Simulation summary

Formula  Symmetry  Case  Theory  Remark  Result
SrAgSi3  I4mm  -1.2% biaxial strain in the (110) plane  r2SCAN meta-GGA  -  lowest optical phonon at the zone centre (negative if imaginary) 96.42 cm⁻¹
KCa2InBr6  R3  on the lattice of KSr2InBr6  DFT (PBEsol)  -  lowest optical phonon at the zone centre (negative if imaginary) 31.95 cm⁻¹; mean electronic relative permittivity 3.223; long-wavelength refractive index (mean over directions) 1.795; birefringence (extraordinary less ordinary index) -0.018
ordered ZnGe0.5Si0.5N2  I-42m  -3% uniaxial strain along [001]  DFT (PBEsol)  -  lowest optical phonon at the zone centre (negative if imaginary) 184.8 cm⁻¹
ZnAsS3  C2/m  -  r2SCAN+D3(BJ)  -  lowest optical phonon at the zone centre (negative if imaginary) 52.65 cm⁻¹
YTaO4  Cmc21  -  r2SCAN meta-GGA  -  lowest optical phonon at the zone centre (negative if imaginary) 72.36 cm⁻¹; mean electronic relative permittivity 4.422; long-wavelength refractive index (mean over directions) 2.103
ScHBrI  R3m  -  r2SCAN+D3(BJ)  -  lowest optical phonon at the zone centre (negative if imaginary) 90.14 cm⁻¹
Ba2N2F  C2/c  -2% biaxial strain in the (001) plane  PET-MAD-S 1.6 (machine-learned potential)  -  lowest optical phonon at the zone centre (negative if imaginary) 61.11 cm⁻¹
CaSnAs2  I-42d  -  HSE06 hybrid DFT  -  lowest optical phonon at the zone centre (negative if imaginary) 67.57 cm⁻¹
ZnCu2SiS4  Pmn21  -  r2SCAN meta-GGA  -  lowest optical phonon at the zone centre (negative if imaginary) 65.73 cm⁻¹; mean electronic relative permittivity 6.695; long-wavelength refractive index (mean over directions) 2.588
FeRh2In  P4/mmm  at 3 GPa  DFT (PBEsol)  -  lowest optical phonon at the zone centre (negative if imaginary) 139.1 cm⁻¹
PdAlSb  F-43m  -  optPBE-vdW  -  lowest optical phonon at the zone centre (negative if imaginary) 150.0 cm⁻¹
InGa2AlAs4  Pmm2  -  PET-OMAD-S (machine-learned potential)  -  lowest optical phonon at the zone centre (negative if imaginary) 49.33 cm⁻¹
TiZr3Mo2C3  P3m1  -  MACE-MPA-0 (machine-learned potential)  -  lowest optical phonon at the zone centre (negative if imaginary) 30.91 cm⁻¹
Ag2Rh5  I4/mmm  -  r2SCAN meta-GGA  -  lowest optical phonon at the zone centre (negative if imaginary) 65.89 cm⁻¹
tungsten diarsenide  C2/m  -0.5% biaxial strain in the (001) plane  r2SCAN meta-GGA  -  lowest optical phonon at the zone centre (negative if imaginary) 122.2 cm⁻¹
ZrRhPt  P63/mmc  -  PET-MAD-S 1.6 (machine-learned potential)  -  lowest optical phonon at the zone centre (negative if imaginary) 80.08 cm⁻¹
MgCd2Zn2S5  R3m  -  DFT (PBEsol)  -  lowest optical phonon at the zone centre (negative if imaginary) 32.32 cm⁻¹; mean electronic relative permittivity 5.724; mean lattice thermal conductivity at 300 K 7.684 W/(m K); lattice thermal conductivity across the c axis at 300 K 9.099 W/(m K); mean lattice thermal conductivity at 300 K with a single isotope of each element 7.956 W/(m K); long-wavelength refractive index (mean over directions) 2.393
GeSiC  Imm2  +1.5% uniaxial strain along [100]  r2SCAN meta-GGA  -  lowest optical phonon at the zone centre (negative if imaginary) 135.7 cm⁻¹
Cu3ScS4  Cmmm  -  PET-OMat-S (machine-learned potential)  -  lowest optical phonon at the zone centre (negative if imaginary) -147.3 cm⁻¹
Ga6AlP3Bi4  R3m  -  DFT (PBEsol)  -  lowest optical phonon at the zone centre (negative if imaginary) 20.17 cm⁻¹
ordered Mg0.25Cd0.25Hg0.5Se  I-42m  -1.6% uniaxial strain along [100]  PET-OMAD-S+D3(BJ) (machine-learned potential)  -  lowest optical phonon at the zone centre (negative if imaginary) 13.04 cm⁻¹
ordered Sr0.75Ca1.25As  C2  +1.12% shear strain between [010] and [001]  r2SCAN meta-GGA  -  lowest optical phonon at the zone centre (negative if imaginary) 33.43 cm⁻¹
HfZr3CN2  Imm2  -  MACE-MPA-0 (machine-learned potential)  -  lowest optical phonon at the zone centre (negative if imaginary) 133.1 cm⁻¹
Ca4PSbBr2  P2/m  -  PET-OMAD-S (machine-learned potential)  -  lowest optical phonon at the zone centre (negative if imaginary) 34.81 cm⁻¹
Sr3Ti2ZrO9  P-3m1  -  MACE-MPA-0 (machine-learned potential)  -  lowest optical phonon at the zone centre (negative if imaginary) -81.27 cm⁻¹
NbNi  P4/mmm  -  HSE06 hybrid DFT  -  lowest optical phonon at the zone centre (negative if imaginary) 183.1 cm⁻¹
mercury gallium selenide  P-42m  -  r2SCAN meta-GGA  -  lowest optical phonon at the zone centre (negative if imaginary) 41.91 cm⁻¹
LiNbO3-type zinc metagermanate  -  +2% uniaxial strain along [11-20], other dimensions held  r2SCAN meta-GGA  -  lowest optical phonon at the zone centre (negative if imaginary) 122.1 cm⁻¹; mean electronic relative permittivity 4.387; long-wavelength refractive index (mean over directions) 2.095
LaMoN3  Pmc21  -  DFT (PBEsol)  doubtful: it relaxed to a cell whose proportions differ from the given one's by over 8%  lowest optical phonon at the zone centre (negative if imaginary) -149.4 cm⁻¹; mean electronic relative permittivity 15.01; long-wavelength refractive index (mean over directions) 3.874
PtNi7  Fm-3m  -  HSE06 hybrid DFT  doubtful  lowest optical phonon at the zone centre (negative if imaginary) 117.9 cm⁻¹
hexagonal tungsten carbide  -  -  HSE12+SOC  -  lowest optical phonon at the zone centre (negative if imaginary) 596.5 cm⁻¹
ordered Ba3Mg0.5Zn0.5S4  R32  -  HSE06 hybrid DFT  -  lowest optical phonon at the zone centre (negative if imaginary) 58.06 cm⁻¹